Within PBEsol, the (10-10) surface of Sc3Rh4Cu (space group R-3m) (3.8 Å film) is found to have a work function of 3.79 eV.

Within r²SCAN, a neutral Au vacancy defect (Vac_Au) (site 1 of 4) in La3Au8Al3 (space group P-1, #2) (supercell of 28 atoms) (remark: doubtful: the result may have an error that comes from the set-up or the analysis) is found to have an average nearest-neighbor outward relaxation at the defect site of -0.157 Å.

HfSn2S5Se (space group Cm, #8) was studied in rev-vdW-DF2, where its hole conductivity effective mass (directional harmonic mean) equals 0.487 m0 and its energy of mixing ΔE_mix (reference states: Hf3S5Se and Sn3S5Se, both in space group Cm) equals 32.07 meV per atom.

A nanosheet of WVS4 (space group Pmma, #51) (1 layer thick) was studied in rev-vdW-DF2, where its formation enthalpy equals -0.92 eV/atom.

Within PET-MAD-S 1.6 (machine-learned potential), the (110) surface of half-Heusler HfRhAs (space group F-43m) (8.5 Å film) is found to have a surface energy of 1.89 J/m².

A slab cut parallel to the (001) plane of Ca2In2Bi3 (~10 Å thick ({0001} of the parent hexagonal lattice), outermost In replaced by Cd) was studied in HSE06, where its density of states within about 0.2 eV of the Fermi energy equals 0.468 states/eV per atom.

Within PBEsol, Nb2TiVO8 (space group Cmmm, #65) is found to have a computed energy gap of 0.00 eV.

Within PBEsol, a (100)-oriented CdSnZn2Te4 surface (space group I-4, #82) (9.8 Å thick film) is found to have an IP of 5.04 eV.